{"formula": "glassy TiSi₂O₆", "case": "one Cl2 molecule", "xc": "transition-state theory on rev-vdW-DF2 on r²SCAN+rVV10 geometries", "remark": "not checked against measurements; a learned potential made the glass; may hold only below about 10^3 Pa; for the intact gas, which may also react with the glass; uncertain by an order of magnitude or more; a real film may be far more permeable; in some cells counted from a lower form of the glass, or a lower path may be missing", "decadic logarithm of the gas permeability coefficient in mol/(m s Pa), low-concentration limit, 25 °C, median of 5 model cells": -49.5}